DFT results

| crystal | symmetry | case | method | remark | result |
|---|---|---|---|---|---|
| La2ScAlO6 | P21/c | Lu substituting for Sc, 1 in 4 | r²SCAN | - | substitution energy E_sub 0.68 eV |
| aluminum indium antimonide (Al2InSb3) | Cmc21, #36 | - | GGA-PBEsol | - | mean atomic volume 30.9 Å^3/atom |
| indium titanium fluoride (InTiF5) | Imm2, #44 | - | r²SCAN | doubtful | average electron effective mass 3.26 m₀ |
| Al2Ga5P5As2 | Cm, #8 | V_{P}^{0} center (site 4 of 5), 28-atom cell | GGA-PBEsol | - | calculated widest DOS gap near the Fermi level EF 0.440 eV; calculated energy gap between occupied and unoccupied states 0.000 eV |
| ordered GeS0.375Se0.625 | P1, #1 | V_{Ge}^{0} center (site 6 of 6), 32-atom cell, from the pure elements | DFT-LDA | doubtful: it includes the strain energy of another functional's geometry | formation energy E_f 1.71 eV |
| rubidium sodium arsenide (Rb2NaAs) | P63/mmc, #194 | Sn_{As} center, 1 in 8 | r²SCAN+D3(BJ) | - | total magnetic moment per cell 1 μB; largest local magnetic moment (spin contribution) 0.381 μB |
| lanthanum palladium gallium germanide (La3PdGa3Ge2) | P-62m, #189 | (10-10) face, 18.8 Å film | r²SCAN+SOC | doubtful: it includes the strain energy of another functional's geometry | surface energy σ 0.84 J m-2 |
| YIr4Ga6 intermetallic | - | (001) surface slab, about 9 Å thick (on the ordered crystal's own axes) | DFT-LDA | - | calculated energy band gap 0.00 eV |
| InGa6P4As3 | Cm | neutral As vacancy (site 3 of 3), 42-atom cell | N12 | doubtful | total magnetic moment per cell 0.498 μB; largest local magnetic moment (spin contribution) 0.059 μB |
| BaNi3P2 | C2/m | (100) surface, 19.8 Å film | MS-B86bl | - | work function φ 3.07 eV |
| orthorhombic CoLa2O4 | Cmce, #64 | - | PBEsol+DMFT | - | largest paramagnetic-state d-shell local moment at long times 2.803 μB; instantaneous d-shell moment (maximum over sites) 2.845 μB |
| wurtzite CdS | P63mc | Cu substituting for Cd, 1 in 18 | r²SCAN | - | total magnetic moment per cell 1 μB; largest local magnetic moment (spin contribution) 0.371 μB |
| Ba2BiTaO6 | C2/m | Ni substituting for Bi, 1 in 4 | optPBE-vdW | doubtful: it includes the strain energy of another functional's geometry | substitution energy E_sub 2.07 eV |
| Zr5TiZn6 intermetallic | Cmmm, #65 | Ti_{Zn}^{0} center (next to 1 Ti, 6 Zn and 7 Zr), 36-atom cell | BEEF-vdW | - | DOS near EF (about ±0.4 eV) 0.785 states/eV per atom |
| Cd3MgSe2Te2 | P3m1, #156 | V_{Te}^{0} center (site 3 of 4), 48-atom cell | CAM-B3LYP | - | calculated widest DOS gap near the Fermi level EF 3.162 eV; calculated energy gap between occupied and unoccupied states 3.162 eV |
| Nb3W4 | R-3m | neutral W-on-Nb antisite (next to 4 Nb and 4 W), 28-atom cell | r²SCAN | - | DOS near EF (about ±0.4 eV) 0.530 states/eV per atom |